hexagonal GdB2 (gadolinium diboride) (space group P6/mmm, #191), (10-10) surface, B termination above B; r2SCAN meta-GGA; work function: 4.87 eV